Crystal	Symmetry	Functional	Result
C10H19N2O4P	P21	r2SCAN+rVV10	n(C 2p) per atom summed over filled states 2.8; centroid of the occupied C 2p PDOS (E_VBM = 0) -4.28 eV; n(H 1s) per atom summed over filled states 0.7; centroid of the occupied H 1s PDOS (E_VBM = 0) -4.73 eV; n(P 3p) per atom summed over filled states 1.8; centroid of the occupied P 3p PDOS (E_VBM = 0) -6.39 eV
orthorhombic MnIr3Zn2	Cmmm	DFT-r2SCAN	n(Mn 3d) per atom summed over filled states 5.5; normalized first moment of the occupied Mn 3d projected density of states about E_F -2.90 eV; n(Ir 5d) per atom summed over filled states 8.3; normalized first moment of the occupied Ir 5d projected density of states about E_F -2.79 eV; n(Zn 3d) per atom summed over filled states 10; normalized first moment of the occupied Zn 3d projected density of states about E_F -7.01 eV
triclinic S4I2O15	P1	r2SCAN+rVV10	n(S 3p) per atom summed over filled states 1.3; centroid of the occupied S 3p PDOS (E_VBM = 0) -6.38 eV; n(I 5p) per atom summed over filled states 3.3; centroid of the occupied I 5p PDOS (E_VBM = 0) -3.09 eV; n(O 2p) per atom summed over filled states 4.7; centroid of the occupied O 2p PDOS (E_VBM = 0) -3.26 eV
orthorhombic La2Rh5B4	Fmmm	DFT-r2SCAN	n(La 5d) per atom summed over filled states 2.0; normalized first moment of the occupied La 5d projected density of states about E_F -3.29 eV; n(La 4f) per atom summed over filled states 0.2; normalized first moment of the occupied La 4f projected density of states about E_F -2.48 eV; n(Rh 4d) per atom summed over filled states 8.1; normalized first moment of the occupied Rh 4d projected density of states about E_F -3.71 eV
spinel MgRh2O4	-	DFT-r2SCAN	n(Rh 4d) per atom summed over filled states 7.3; centroid of the occupied Rh 4d PDOS (E_VBM = 0) -2.25 eV; n(O 2p) per atom summed over filled states 5.0; centroid of the occupied O 2p PDOS (E_VBM = 0) -4.70 eV
tetragonal LaMnSb2	P4/nmm	r2SCAN+rVV10	n(La 5d) per atom summed over filled states 2.3; normalized first moment of the occupied La 5d projected density of states about E_F -2.69 eV; n(La 4f) per atom summed over filled states 0.2; normalized first moment of the occupied La 4f projected density of states about E_F -1.82 eV; n(Mn 3d) per atom summed over filled states 5.5; normalized first moment of the occupied Mn 3d projected density of states about E_F -3.52 eV
ZrMn6Ge6	P6/mmm	DFT-r2SCAN	n(Ge 4p) per atom summed over filled states 2.9; normalized first moment of the occupied Ge 4p projected density of states about E_F -3.84 eV
orthorhombic Hf3NiIr2ZnGa2	Amm2	DFT-r2SCAN	n(Hf 5d) per atom summed over filled states 3.1; normalized first moment of the occupied Hf 5d projected density of states about E_F -2.85 eV; n(Ni 3d) per atom summed over filled states 8.9; normalized first moment of the occupied Ni 3d projected density of states about E_F -1.96 eV; n(Ir 5d) per atom summed over filled states 8.0; normalized first moment of the occupied Ir 5d projected density of states about E_F -3.31 eV